Calculated properties

Task: estimate the DFT-HSE06 result for Ge5S3Se2 (space group C2/m).
Answer: calculated smallest direct gap 0.165 eV